| crystal | space group | functional | remark | result |
|---|---|---|---|---|
| Mg4ZnGa5 | P4/mmm | DFT (r2SCAN) | - | bare plasma frequency ωpl 9.24 eV; RMS Fermi velocity 13.5 ×10⁵ m/s; ρ·λ 8.14 ×10⁻¹⁶ Ω m²; minimum plasma frequency 7.97 eV; largest principal value of ωp 9.81 eV; electrical resistivity times electron mean free path (ρ·λ) for transport along the best axis 7.37 ×10⁻¹⁶ Ω m² |
| Fe2AlSi | P4/mmm | DFT (r2SCAN) | - | D(EF) 0.65 per eV per atom |
| Fe6O5F7 | C2 | hybrid DFT (HSE06) | - | computed band gap 1.62 eV |
| Ni6Zn2Al | P-62m | DFT (r2SCAN) | - | L* 82; redness (a*) -1; b* value 6; CIE 1976 a,b chroma 6 |
| cubic Cs3Sn4Cl12 | Im-3m, cubic | r2SCAN+rVV10 | - | free-carrier plasma energy without interband screening 2.20 eV; energy of the lowest-lying plasmon 1.08 eV; interband absorption onset energy 2.57 eV; width of the transparent region above the plasmon frequency 1.49 eV; solar energy absorption of an opaque layer 79 %; T_vis of a 10 nm film 94 % |
| orthorhombic Sc2ZrIr | Cmcm, orthorhombic | DFT (r2SCAN) | - | G 27.8 GPa; E-modulus 75.1 GPa; lateral contraction ratio ν 0.35; ρ 7.30 g cm⁻³; B 83.5 GPa; universal anisotropic index 1.7 |
| cubic Ga7AlSb8 | F-43m, cubic | r2SCAN+rVV10 | - | conduction-band density-of-states effective mass 0.048 m_0; NC (300 K) 2.6e+17 cm^-3; energy offset of the second conduction band from the first 0.08 eV; mh 0.28 m_0; hole DOS effective mass 0.99 m_0; VB effective density of states at 300 K 2.5e+19 cm^-3 |
| triclinic CaAg4F7 | P-1, triclinic | DFT (r2SCAN) | - | electric field gradient Vzz at Ca -1.91 ×10²¹ V/m²; calcium electric field gradient (EFG) asymmetry parameter 0.74; absolute value of eQV_zz/h at the calcium nucleus 1.89 MHz; highest nuclear quadrupole resonance frequency of calcium 0.381 MHz |
| hexagonal LiBaAs | P-6m2, hexagonal | r2SCAN+rVV10 | - | number of electrons in occupied 5p states per Ba atom 6.0; normalized first moment of the occupied Ba 5p projected density of states about the VBM -13.21 eV; number of electrons in occupied 4s states per As atom 1.7; normalized first moment of the occupied As 4s projected density of states about the VBM -9.14 eV; number of electrons in occupied 4p states per As atom 4.9; normalized first moment of the occupied As 4p projected density of states about the VBM -1.13 eV |
| orthorhombic BaTl3 | Cmcm, orthorhombic | DFT (r2SCAN) | - | dNN(Tl–Tl) 3.24 Å; nearest-neighbour bond length d(Ba–Tl) 3.58 Å |
| tetragonal TaNbSi2P2 | P4mm, tetragonal | DFT (r2SCAN) | - | dNN(Si–Si) 2.42 Å; nearest-neighbour bond length d(Nb–P) 2.62 Å; nearest-neighbour bond length d(Ta–P) 2.62 Å |
| monoclinic Mn3FeAs4 | P2/m, monoclinic | DFT (r2SCAN) | - | elastic constant C11 130 GPa; elastic constant C12 53.2 GPa; elastic constant C13 47.8 GPa; elastic constant C22 135 GPa; elastic constant C23 67.8 GPa; elastic constant C33 135 GPa |
| PdGe2 | Pnnm | DFT (r2SCAN) | - | L* 78; redness (a*) -2; b* value -4; CIE 1976 a,b chroma 4 |
| Nb3SIBr6 | P3m1 | r2SCAN+rVV10 | - | energy offset between the first and second valence bands 0.00 eV |
| rhombohedral Sr3LaRhO6 | R-3c, rhombohedral | DFT (r2SCAN) | - | number of electrons in occupied 5d states per La atom 1.3; normalized first moment of the occupied La 5d projected density of states about the VBM -3.36 eV; number of electrons in occupied 4f states per La atom 0.3; normalized first moment of the occupied La 4f projected density of states about the VBM -2.39 eV; number of electrons in occupied 4d states per Rh atom 7.3; normalized first moment of the occupied Rh 4d projected density of states about the VBM -2.48 eV |
| orthorhombic Hf5ZrIn6 | Immm, orthorhombic | DFT (r2SCAN) | - | interband imaginary permittivity ε″ at 0.5 eV 26; interband imaginary permittivity ε″ at 0.75 eV 19; interband imaginary permittivity ε″ at 1 eV 12; interband imaginary permittivity ε″ at 1.25 eV 13; interband imaginary permittivity ε″ at 1.5 eV 19; interband imaginary permittivity ε″ at 2 eV 18 |
| PbSbF7 | P-1 | r2SCAN+rVV10 | - | number of electrons in occupied 5p states per Sb atom 0.8; normalized first moment of the occupied Sb 5p projected density of states about the VBM -4.91 eV; number of electrons in occupied 2p states per F atom 5.6; normalized first moment of the occupied F 2p projected density of states about the VBM -2.69 eV |
| cubic NiPS | P2_13, cubic | DFT (r2SCAN) | - | average volume of nickel atoms by Bader partitioning 10.3 Å3; average volume of phosphorus atoms by Bader partitioning 15.0 Å3; average volume of sulfur atoms by Bader partitioning 17.2 Å3 |
| tetragonal Cs2KCu2F7 | I4/mmm, tetragonal | hybrid DFT (HSE06) | - | magnitude of the largest Cu magnetic moment within atomic spheres 0.83 μB |
| triclinic Na2Cu3Ge4O12 | P-1, triclinic | r2SCAN+U | - | convex hull distance ΔE_hull 20 meV per atom; ρ 4.67 g cm⁻³ |
| Sr3Rh4Si4 | I-43m | DFT (r2SCAN) | metallic, and in good metals electrons carry most of the heat | Pugh's ratio B/G 2.15; longitudinal speed of sound 5.44 km/s; transverse wave speed cT 2.91 km/s; average sound speed v_avg 3.25 km/s; Debye temperature (ΘD) 359 K; glass limit of κ_lat 0.86 W/(m·K) |
| monoclinic C12H14N6O | Cc, monoclinic | r2SCAN+rVV10 | - | bulk elastic modulus 12 GPa |
| Y4InTe3 | Cmmm | r2SCAN+rVV10 | metallic, and in good metals electrons carry most of the heat | Pugh's ratio B/G 1.86; longitudinal speed of sound 4.13 km/s; transverse wave speed cT 2.31 km/s; average sound speed v_avg 2.57 km/s; Debye temperature (ΘD) 248 K; glass limit of κ_lat 0.51 W/(m·K) |
| In4GeSe4 | Pa-3 | r2SCAN+rVV10 shifted to the HSE06 gap | - | direct absorption coefficient at 589 nm 4.9 per μm; theoretical maximum power conversion efficiency of a 0.5 μm thick solar cell from direct absorption 29.8 % |